Simulation summary

crystal & symmetry & case & theory & remark & result \\
\hline
In$_3$IrPdTi$_3$ & P$\bar{6}$, #174 & - & r2SCAN meta-GGA & - & density of states N(E) averaged over approximately E$_F$ ± 0.2 eV 0.684 states/eV per atom \\
NaCdSi & P4/nmm & - & MACE-MPA-0 (machine-learned potential) & without LO-TO splitting & maximum zone-center phonon frequency (no LO-TO splitting) 204 cm-1 \\
C$_{16}$H$_8$Br$_2$P$_2$O$_2$ & P2$_1$/c, #14 & - & HSE06+D3 & doubtful: the cells may differ in a second way, such as a distortion that only some of them made, so their differences needn't come from the stated change; without LO-TO splitting & maximum zone-center phonon frequency (no LO-TO splitting) 3650 cm-1 \\
In2Ga3As2P3 & Imm2 & - & HSE06 hybrid DFT & - & calculated energy band gap 1.45 eV \\
CuIn$_3$NiPdY$_3$ & P$\bar{6}$, #174 & - & DFT (PBEsol) & - & bulk modulus B 93 GPa \\
Ti4Te5S3 & Cm & on the lattice of Hf4Te5S3 & r²SCAN+D3(BJ) & - & mean nearest-neighbour distance 2.547 Å; mean distance between the Ti site and its first-shell neighbors 2.667 Å \\
sulphur & P2$_1$/c, #14 & -3.6% (100) biaxial strain, out-of-plane dimension fixed & r²SCAN+D3(BJ) & doubtful & strain energy 7.146 meV/atom \\
AlN$_4$RuTi$_2$ & P$\bar{6}$m2, #187 & - & HSE06 hybrid DFT & - & formation energy -0.68 eV atom⁻¹ \\
TaW$_7$ & Immm, #71 & - & DFT (PBEsol) & - & average volume per atom 15.9 Å³/atom \\
C$_2$RuSc & P4/nmm, #129 & - & DFT (PBEsol) & - & lowest optical phonon frequency at Γ (imaginary shown as negative) 86.43 cm-1 \\
β-magnesium pyrovanadate & - & uniaxial strain ε = -0.5% along [010] & HISS & doubtful & electron band mass 4.85 m0 \\
AgCoCu$_4$Sn$_2$ & Pmm2, #25 & +2% (010) biaxial strain, out-of-plane dimension fixed & r2SCAN meta-GGA & - & density of states N(E) averaged over approximately E$_F$ ± 0.2 eV 0.485 states/eV per atom; degree of spin polarisation around E$_F$ -45.24 %; largest local spin magnetic moment μ$_{spin}$ 1.706 μ_B; strain energy 12.41 meV/atom; mean biaxial stress (tension positive) 5.207 GPa \\
MgB2GeO6 & R-3 & - & r2SCAN meta-GGA & - & formation energy -2.52 eV atom⁻¹ \\
ordered Ge$_{0.5}$Si$_{0.5}$O$_2$ & Fdd2, #43 & - & HSE06 hybrid DFT & - & calculated energy band gap 6.44 eV \\
La$_2$Nb$_2$O$_9$Sr & I4/mmm, #139 & - & vdW-DF-C09 & doubtful: it includes the strain energy of another functional's geometry & formation energy -3.46 eV atom⁻¹ \\
Sc2Ti2MoAl3 & I-4m2 & - & DFT (PBEsol) & - & density of states N(E) averaged over approximately E$_F$ ± 0.2 eV 0.614 states/eV per atom \\
C$_6$Si$_3$Ti$_2$V & P3m1, #156 & uniaxial strain ε = +2% along [11$\bar{2}$0] & r2SCAN meta-GGA & - & average volume per atom 11.6 Å³/atom \\
Co$_2$Pd$_3$RuSi$_3$ & Amm2, #38 & - & PET-OMat-S (machine-learned potential) & - & shear modulus (VRH average) 66.30 GPa; Young's modulus E in the Hill approximation 178.2 GPa; isotropic Poisson ratio (VRH) 0.344; longitudinal sound speed in the polycrystalline material 5.663 km s⁻¹; isotropic aggregate V$_S$ 2.762 km s⁻¹; elastic-constant Debye temperature T$_D$ 390.7 K \\
BNi$_4$Si & P4/mmm, #123 & - & DFT-LDA & - & formation energy -0.35 eV atom⁻¹ \\
O$_5$TiW & Pmc2$_1$, #26 & uniaxial strain ε = +0.75% along [100] & DFT (PBEsol) & - & longest O bond length in the first coordination shell 1.883 Å; average transverse strain -0.192 % \\
In$_3$O$_6$Sc & R$\bar{3}$, #148 & - & DFT (PBEsol) & - & static dielectric constant κ 14.2 \\
Co$_5$Ni$_7$ & Cmmm, #65 & - & EAM (force field) & - & shear modulus (VRH average) 75.82 GPa; Young's modulus E in the Hill approximation 199.3 GPa; isotropic Poisson ratio (VRH) 0.315; longitudinal sound speed in the polycrystalline material 5.621 km s⁻¹; isotropic aggregate V$_S$ 2.924 km s⁻¹; elastic-constant Debye temperature T$_D$ 437.9 K \\
S$_2$Se$_2$SnTi & P$\bar{1}$, #2 & at the lattice parameters of SnSiS$_2$Se$_2$ & MS-PBEl & - & density of states N(E) averaged over approximately E$_F$ ± 0.2 eV 0.195 states/eV per atom \\
Ag$_5$BrCo$_2$S$_4$ & Imm2, #44 & - & DFT (PBEsol) & - & net magnetic moment μ 0.00 μ_B/atom \\
AgCs$_2$F$_6$Na & Fm$\bar{3}$m, #225 & - & DFT (PBEsol) & - & calculated energy band gap 0.00 eV \\
CdSSe$_5$Zn$_5$ & P3m1, #156 & - & PET-MAD-S 1.6 (machine-learned potential) & - & formation energy -0.86 eV atom⁻¹ \\
Gd2Ni8PbGe & Immm & - & DFT (PBEsol) & - & formation energy -0.37 eV atom⁻¹ \\
CsCl-type plutonium monosulfide & - & - & DFT-LDA & without LO-TO splitting & maximum zone-center phonon frequency (no LO-TO splitting) 196 cm-1 \\
Co$_2$FeMnSi$_2$ & Pmc2$_1$, #26 & - & DFT (PBEsol) & - & formation energy -0.47 eV atom⁻¹ \\
Br$_2$CoCrS$_2$ & - & 2D form, uniaxial Δa/a$_0$ = -2%, with a the shortest lattice vector & DFT (PBEsol) & - & largest local spin magnetic moment μ$_{spin}$ 2.803 μ_B; strain energy 3.373 meV/atom; uniaxial stress (tension positive) -2.067 N/m \\
Cu$_2$Gd & Imma, #74 & +3% (001) biaxial strain, out-of-plane dimension fixed & HSEsol & - & net magnetic moment μ 2.47 μ_B/atom \\
Co$_2$Ga$_2$Ir$_2$MnZn & P4mm, #99 & - & BEEF-vdW & - & density of states N(E) averaged over approximately E$_F$ ± 0.2 eV 0.652 states/eV per atom; degree of spin polarisation around E$_F$ 36.18 %; largest local spin magnetic moment μ$_{spin}$ 3.130 μ_B \\